Calculated properties

When PbHgSn2Se4 (lead mercury tin selenide) (#66) is calculated with PBEsol, the formation energy is -0.37 eV/atom. We ran LAK on Y3Al2S6 (yttrium aluminum sulfide) (#12) (remark: doubtful: it includes the strain energy of another functional's geometry) and found that its formation energy is -1.59 eV/atom. We ran HSE06 on Sc3Zn4Si2 (scandium zinc silicide) (#189) and found that its formation energy is -0.60 eV/atom. When intermetallic Fe6Co4PtNi (#99) is calculated with r2SCAN, the formation energy is -0.20 eV/atom. When 9R-barium metasilicate is calculated with PBEsol, the formation energy is -2.92 eV/atom. In experiments on BaSiO3 (P212121), the formation enthalpy is -389.18 kcal/mol (298 K). When SrIrO4 (strontium iridium oxide) (#15) is calculated with MACE-MPA-0 (machine-learned potential), the formation energy is -1.62 eV/atom. When CuGe2As3 (Cc) is calculated with HSE06, the formation energy is -0.08 eV/atom. We ran HSE06 on Zr2Ti3RuN6 (zirconium titanium ruthenium nitride) (#12) and found that its formation energy is -1.42 eV/atom. We ran HSE06 on Al4SnSiTe2 (I-4) and found that its formation energy is -0.20 eV/atom. We ran PBEsol on Zr7TaC4 (zirconium tantalum carbide) (#156) and found that its formation energy is -0.63 eV/atom. We ran rev-vdW-DF2 on SbSe (C2/m) and found that its formation energy is -0.13 eV/atom. When intermetallic TaNbVW (#216) is calculated with r2SCAN-L (remark: doubtful: it includes the strain energy of another functional's geometry), the formation energy is -0.01 eV/atom. We ran HSE06 on HfTi2Fe3Ir2RhGa3 (Cm) and found that its formation energy is -0.57 eV/atom. We ran rVV10 on Fe2RuB3 (iron ruthenium boride) (#155) and found that its formation energy is -0.13 eV/atom. We ran HSE06 on Li2CuTaTe4 (lithium copper tantalum telluride) (#111) and found that its formation energy is -0.66 eV/atom. We ran r2SCAN on D019 Ir3W (#194) and found that its formation energy is -0.36 eV/atom.